{"formula": "otherwise H-terminated Ge(001)-(2×1)", "case": "reaction Ga(C2H5)3(g) → Ga(C2H5)2* + C2H5* (dissociative adsorption) at the two atoms of one dimer (bare Ge and bare Ge), 2.56 nm² cell", "xc": "HSE06-D3(BJ)//r2SCAN+rVV10", "remark": "r2SCAN+rVV10 missed its lab check on barriers", "activation barrier relative to the adsorbed state [eV]": 0.59, "E_TS − E(separated reactants) [eV]": -0.53, "reverse activation energy [eV]": 2.16, "E_a,overall (largest energy increase from any state to a later one) [eV]": 0.59}
{"formula": "amorphous SiO2 with 4.1 F per nm²", "case": "etch step (*O)2SiF2 + CF3(g) → (*O)SiF2• + *OCF3 (CF3• breaking the Si-O back bond, from the O side), at a site with one Si that starts bonded to F at 1.56, F at 1.58, O at 1.60 and O at 1.61 Å, whose 1.61 Å bond breaks, 1.45 nm² cell", "xc": "r2SCAN+rVV10", "remark": "this method missed its lab check on barriers; a lower path may exist; one patch of a glass that a learned potential made; one site of one small amorphous model; semilocal DFT tends to lower or remove radicals' barriers; the surface is metastable, as it has a lower form", "activation barrier relative to the adsorbed reactants [eV]": 2.45, "energy of the transition state with respect to the infinitely separated reactants [eV]": 2.13, "reverse activation energy [eV]": 0.47, "overall activation barrier ΔE‡ (largest uphill difference between any state and a subsequent one) [eV]": 2.45}